Compound, Symmetry, Case, Theory, Vacuum work function [eV]
Hf2Rh2Au, P4/mbm, "(100) surface, 7.4 Å film", HLE17, 4.36
Mg4Pd5Au (110) surface, P4/mmm, 4.5 Å thin film, r²SCAN, 4.20